Simulation summary

AlRuGa [No. 63] | DFT-PBEsol | bulk elastic modulus: 180 GPa
Sc3AlSi2 [Immm] | optPBE-vdW | bulk elastic modulus: 91 GPa
La3GaO [Pm-3m] | PET-OMAD-S (machine-learned potential) | bulk elastic modulus: 65 GPa
Ca2PdSe [No. 166] | DFT-PBEsol | bulk elastic modulus: 49 GPa
RbLiZnF6 [No. 149] | DFT-PBEsol | bulk elastic modulus: 27 GPa
SnPbSi2O8 [No. 10] | PET-OMAD-S+D3(BJ) (machine-learned potential) | bulk elastic modulus: 226 GPa
YScCu4 [C2/m] | PET-OMat-S (machine-learned potential) | bulk elastic modulus: 88 GPa
TiIr2Al [No. 139] | PET-OMat-S (machine-learned potential) | bulk elastic modulus: 226 GPa
Nb3W2Mo [No. 38] | PET-OMat-S (machine-learned potential) | bulk elastic modulus: 225 GPa
La2Ni2Sn [No. 71] | DFT-PBEsol | bulk elastic modulus: 82 GPa
Te3Se5O18 [No. 146] | rVV10 | bulk elastic modulus: 42 GPa
Pd3Pt2AuIn6 [No. 71] | DFT-PBEsol | bulk elastic modulus: 137 GPa
WSi5C6 [P3m1] | HISS | bulk elastic modulus: 251 GPa
In2AuSn2 [No. 156] | DFT-PBEsol | bulk elastic modulus: 57 GPa
Ca2Pd [No. 139] | SevenNet-0 (machine-learned potential) | bulk elastic modulus: 27 GPa
Mg3BN3 [P4/mmm] | DFT-r2SCAN | bulk elastic modulus: 127 GPa
Hf3ZrCN3 [I4mm] | PET-OMat-S (machine-learned potential) | bulk elastic modulus: 245 GPa
MgGd3O [Pm-3m] | MACE-MPA-0 (machine-learned potential) (remark: not the ground state) | bulk elastic modulus: 70 GPa
Sc2YAl3N6 [No. 156] | PET-MAD-S 1.6 (machine-learned potential) | bulk elastic modulus: 207 GPa
Ga4Te3SSe2 [No. 8] | PET-OMat-S (machine-learned potential) | bulk elastic modulus: 21 GPa
MgSnPAs [No. 24] | DFT-r2SCAN | bulk elastic modulus: 58 GPa
Ba2Al7Ge [No. 115] | PET-OMat-S (machine-learned potential) | bulk elastic modulus: 51 GPa
MgRh5 [No. 155] | DFT-PBEsol | bulk elastic modulus: 231 GPa
YPtP2 [No. 119] | DFT-HSE06 | bulk elastic modulus: 135 GPa
W3Ta2C5 [No. 187] | SevenNet-0 (machine-learned potential) | bulk elastic modulus: 335 GPa
Ba2Ca2As2O [No. 139] | DFT-HSE06 | bulk elastic modulus: 49 GPa
Hf3TiCN3 [No. 71] | PET-MAD-S 1.6 (machine-learned potential) | bulk elastic modulus: 237 GPa
Ca2AuO2Cl [R-3m] | DFT-PBEsol | bulk elastic modulus: 65 GPa
Ag3BiSe4 [No. 215] | SevenNet-l3i5 (machine-learned potential) | bulk elastic modulus: 39 GPa
MnBiSbO6 [P312] | DFT-PBEsol (remark: doubtful) | bulk elastic modulus: 167 GPa
CsK2P [No. 225] | PET-MAD-S 1.6 (machine-learned potential) | bulk elastic modulus: 19 GPa
Na2CdSiSe2Te2 [No. 5] | SevenNet-0+D3(BJ) (machine-learned potential) | bulk elastic modulus: 24 GPa